Calculated properties

copper [Fm-3m], random substitution of copper by germanium, N_defects/N_sites = 5.8/100
functional: r²SCAN on PBEsol geometries
density of states at the Fermi level: 0.28 states/(eV atom)

CoSi2 [Fm-3m], randomly placed Zn atoms on Co sites, 5.8 per 100 lattice sites, or 17% of the Co sites
functional: LDA on PBEsol geometries
density of states at the Fermi level: 0.22 states/(eV atom)

dinickel silicide [Pnma], freestanding 0.74-nm-thick (010)-oriented thin film, thickness of 4 atomic planes
functional: RPBE on rescaled r²SCAN geometries
density of states at the Fermi level: 0.783 states/(eV atom)

NiSi [Pnma], randomly placed W atoms on Ni sites, 3.1 per 100 lattice sites, or 6% of the Ni sites
functional: LDA on PBEsol geometries
density of states at the Fermi level: 0.30 states/(eV atom)

copper dialuminide [I4/mcm], freestanding 3.11-nm-thick (110)-oriented thin film, 29-layer slab, Al-terminated on both sides, outermost Al–Al interlayer spacing 1.35 Å before relaxation, ordered F adlayer on the top surface at 4.9 atoms/nm²
functional: RPBE on rescaled r²SCAN geometries
density of states at the Fermi level (per atom of the conductor): 0.327 states/(eV atom)

iridium [Fm-3m], random substitution of iridium by titanium, N_defects/N_sites = 12.0/100
functional: LDA on PBEsol geometries
density of states at the Fermi level: 0.83 states/(eV atom)